First-principles data

Compound & System & Method & Remark & Result \\
\hline
clean GaAs(111)A-2×2 & reaction Sb(CH3)3(g) → Sb(CH3)2* + CH3* (dissociative adsorption; Sb(CH3)2 goes to the Ga atom and CH3 to the As atom) at two bonded surface atoms (bare Ga and bare As), 1.66 nm² cell & r2SCAN+rVV10 & a structure isn't fully relaxed & Bader charge of the reacting Ga atom at the transition state 0.56 e; Bader charge of the reacting As atom at the transition state -0.54 e; Bader charge of the reacting Sb atom at the transition state 0.68 e; Bader charge of the reacting C atom at the transition state -0.14 e \\
α-cristobalite SiO$_2$(101) with 4.9 Q3 silanols (single Si-OH) per nm² & reaction O-GaEt2* + O3 → O-GaEt(OOOEt)* (oxidant's insertion; following O-H* + GaEt3 → O-GaEt2* + C2H6; the grafted Ga is bonded to one O and one OH of the surface), surface cell area 1.63 nm² & r2SCAN+rVV10 & the saddle covers only a later part of the step & Bader charge of the reacting Ga atom at the transition state 1.68 e; Bader charge of the reacting C atom at the transition state -0.10 e \\
GaN(10$\bar{1}$0) with all outermost Ga and N atoms singly capped by F and H respectively & etch step *GaF + *NH + HCl(g) → *GaF-Cl + *NH-H (HCl splitting its H-Cl bond over GaF and NH), 0.99 nm² supercell & r2SCAN+rVV10 & charges from the smooth valence density & Bader charge of the reacting Ga atom at the transition state 1.76 e; Bader charge of the reacting N atom at the transition state -1.57 e; Bader charge of the reacting Cl atom at the transition state -0.54 e; Bader charge of the reacting H atom at the transition state 0.45 e \\
otherwise clean GaP(110) & reaction AsH3(g) + Cl* → AsH2* + HCl(g) (exchange with a surface group; the molecule's H atom bonds to the surface group's Cl atom, and the rest of the molecule stays on the surface) at a surface Ga atom, with H bonded to a neighboring P, cell area 1.25 nm² & r2SCAN+rVV10 & charges from the smooth valence density & Bader charge of the reacting Ga atom at the transition state 0.88 e; Bader charge of the reacting Cl atom at the transition state -0.35 e; Bader charge of the reacting As atom at the transition state 0.18 e; Bader charge of the reacting H atom at the transition state 0.35 e \\
GaF3(01-12) with one added GaF3 unit & ligand transfer F* + AlCl(CH3)2 → CH3* + AlFCl(CH3), which hands CH3 to the added Ga atom (originally bonded to 6 F), 2.01 nm² cell & r2SCAN+rVV10 & - & Bader charge of the reacting Ga atom at the transition state 2.17 e; Bader charge of the reacting F atom at the transition state -0.80 e; Bader charge of the reacting Al atom at the transition state 2.44 e; Bader charge of the reacting C atom at the transition state -0.76 e \\